Task: estimate the PBEsol+DMFT result for MnNi5Ga6 (Immm) (ε_biax = +1% in the (001) plane) (remark: not the ground state).
Answer: largest lasting magnetic moment of any d shell in the paramagnetic regime 1.922 μB and largest equal-time local magnetic moment of any d shell 2.577 μB